{"compound": "tetragonal Co8 Ir1", "space_group": "No. 139", "method": "r²SCAN", "rms vibrational amplitude of cobalt in the c direction at 298 K [Å]": 0.067, "u_rms of Co perpendicular to c at 298 K [Å]": 0.067, "rms vibrational amplitude of iridium in the c direction at 298 K [Å]": 0.060, "u_rms of Ir perpendicular to c at 298 K [Å]": 0.060}
{"compound": "orthorhombic Fe1 O8 Pt1 Sr4", "space_group": "No. 65", "method": "r²SCAN+U", "rms displacement u_rms of Sr along [100] at T = 298 K [Å]": 0.088, "root-mean-square displacement of strontium atoms along b at 298 K [Å]": 0.068, "rms vibrational amplitude of strontium in the c direction at 298 K [Å]": 0.088, "rms displacement u_rms of Fe along [100] at T = 298 K [Å]": 0.059, "root-mean-square displacement of iron atoms along b at 298 K [Å]": 0.067, "rms vibrational amplitude of iron in the c direction at 298 K [Å]": 0.059}
{"compound": "melilite Sr2CoSi2O7", "method": "r²SCAN+U", "rms vibrational amplitude of oxygen in the c direction at 298 K [Å]": 0.088, "u_rms of O perpendicular to c at 298 K [Å]": 0.102}
{"compound": "monoclinic Br3 Cs1 Ti1", "space_group": "No. 12", "method": "r²SCAN+U+rVV10", "rms displacement u_rms of Br along [100] at T = 298 K [Å]": 0.148, "root-mean-square displacement of bromine atoms along b at 298 K [Å]": 0.147, "rms vibrational amplitude of bromine in the c direction at 298 K [Å]": 0.161}
{"compound": "rhombohedral In1 Rh3 Se2 Sn1", "space_group": "No. 166", "method": "r²SCAN", "rms vibrational amplitude of selenium in the c direction at 298 K [Å]": 0.069, "u_rms of Se perpendicular to c at 298 K [Å]": 0.092}
{"compound": "tetragonal cadmium indium selenide", "space_group": "No. 121", "method": "r²SCAN+rVV10", "rms vibrational amplitude of cadmium in the c direction at 298 K [Å]": 0.130, "u_rms of Cd perpendicular to c at 298 K [Å]": 0.141, "rms vibrational amplitude of indium in the c direction at 298 K [Å]": 0.126, "u_rms of In perpendicular to c at 298 K [Å]": 0.115, "rms vibrational amplitude of selenium in the c direction at 298 K [Å]": 0.117, "u_rms of Se perpendicular to c at 298 K [Å]": 0.119}
{"compound": "orthorhombic O7 Sb1 Y3", "space_group": "No. 63", "method": "r²SCAN", "rms displacement u_rms of Y along [100] at T = 298 K [Å]": 0.086, "root-mean-square displacement of yttrium atoms along b at 298 K [Å]": 0.066, "rms vibrational amplitude of yttrium in the c direction at 298 K [Å]": 0.064, "rms displacement u_rms of Sb along [100] at T = 298 K [Å]": 0.053, "root-mean-square displacement of antimony atoms along b at 298 K [Å]": 0.049, "rms vibrational amplitude of antimony in the c direction at 298 K [Å]": 0.047}
{"compound": "monoclinic As1 Na1 S2", "space_group": "No. 14", "method": "r²SCAN", "rms displacement u_rms of Na along [100] at T = 298 K [Å]": 0.171, "root-mean-square displacement of sodium atoms along b at 298 K [Å]": 0.160, "rms vibrational amplitude of sodium in the c direction at 298 K [Å]": 0.152, "rms displacement u_rms of As along [100] at T = 298 K [Å]": 0.146, "root-mean-square displacement of arsenic atoms along b at 298 K [Å]": 0.126, "rms vibrational amplitude of arsenic in the c direction at 298 K [Å]": 0.135}
{"compound": "orthorhombic Al4 Ba1 S7", "space_group": "No. 31", "method": "r²SCAN", "rms displacement u_rms of S along [100] at T = 298 K [Å]": 0.105, "root-mean-square displacement of sulfur atoms along b at 298 K [Å]": 0.113, "rms vibrational amplitude of sulfur in the c direction at 298 K [Å]": 0.111}
{"compound": "LiSr2SiO4F", "space_group": "P21/m", "method": "r²SCAN", "rms displacement u_rms of Si along [100] at T = 298 K [Å]": 0.074, "root-mean-square displacement of silicon atoms along b at 298 K [Å]": 0.070, "rms vibrational amplitude of silicon in the c direction at 298 K [Å]": 0.060, "rms displacement u_rms of O along [100] at T = 298 K [Å]": 0.118, "root-mean-square displacement of oxygen atoms along b at 298 K [Å]": 0.112, "rms vibrational amplitude of oxygen in the c direction at 298 K [Å]": 0.096}
{"compound": "Ga4GeSb2Se", "space_group": "I-42m", "method": "r²SCAN+rVV10", "rms vibrational amplitude of gallium in the c direction at 298 K [Å]": 0.107, "u_rms of Ga perpendicular to c at 298 K [Å]": 0.108, "rms vibrational amplitude of germanium in the c direction at 298 K [Å]": 0.101, "u_rms of Ge perpendicular to c at 298 K [Å]": 0.101, "rms vibrational amplitude of antimony in the c direction at 298 K [Å]": 0.096, "u_rms of Sb perpendicular to c at 298 K [Å]": 0.099}
{"compound": "monoclinic Ca5 N2 S2", "space_group": "No. 12", "method": "r²SCAN", "rms displacement u_rms of Ca along [100] at T = 298 K [Å]": 0.093, "root-mean-square displacement of calcium atoms along b at 298 K [Å]": 0.092, "rms vibrational amplitude of calcium in the c direction at 298 K [Å]": 0.098, "rms displacement u_rms of N along [100] at T = 298 K [Å]": 0.096, "root-mean-square displacement of nitrogen atoms along b at 298 K [Å]": 0.084, "rms vibrational amplitude of nitrogen in the c direction at 298 K [Å]": 0.096}
{"compound": "tetragonal Ag1 N2 P1", "space_group": "No. 122", "method": "r²SCAN", "rms vibrational amplitude of silver in the c direction at 298 K [Å]": 0.098, "u_rms of Ag perpendicular to c at 298 K [Å]": 0.088, "rms vibrational amplitude of phosphorus in the c direction at 298 K [Å]": 0.055, "u_rms of P perpendicular to c at 298 K [Å]": 0.054, "rms vibrational amplitude of nitrogen in the c direction at 298 K [Å]": 0.073, "u_rms of N perpendicular to c at 298 K [Å]": 0.068}
{"compound": "kesterite Ag2ZnSiSe4", "method": "r²SCAN", "rms vibrational amplitude of silver in the c direction at 298 K [Å]": 0.189, "u_rms of Ag perpendicular to c at 298 K [Å]": 0.186, "rms vibrational amplitude of zinc in the c direction at 298 K [Å]": 0.136, "u_rms of Zn perpendicular to c at 298 K [Å]": 0.135, "rms vibrational amplitude of silicon in the c direction at 298 K [Å]": 0.107, "u_rms of Si perpendicular to c at 298 K [Å]": 0.104}
{"compound": "monoclinic lithium indium double molybdate", "space_group": "No. 15", "method": "r²SCAN", "rms displacement u_rms of Mo along [100] at T = 298 K [Å]": 0.066, "root-mean-square displacement of molybdenum atoms along b at 298 K [Å]": 0.066, "rms vibrational amplitude of molybdenum in the c direction at 298 K [Å]": 0.066, "rms displacement u_rms of O along [100] at T = 298 K [Å]": 0.085, "root-mean-square displacement of oxygen atoms along b at 298 K [Å]": 0.087, "rms vibrational amplitude of oxygen in the c direction at 298 K [Å]": 0.087}
{"compound": "hexagonal B8 La9 Na3 O27", "space_group": "No. 189", "method": "r²SCAN", "rms vibrational amplitude of oxygen in the c direction at 298 K [Å]": 0.107, "u_rms of O perpendicular to c at 298 K [Å]": 0.086}